{"compound": "(010)-oriented Zr2CoS4 surface", "space_group": "Cm", "system": "3.6 Å slab", "method": "HSE12s", "remark": "doubtful: this k-mesh is coarse for a metal", "E_vac − E_CBM [eV]": 4.28}
{"compound": "(100)-oriented Cd4HgSeTe4 surface", "space_group": "Imm2", "system": "9.1 Å slab", "method": "PBEsol", "E_vac − E_CBM [eV]": 4.07}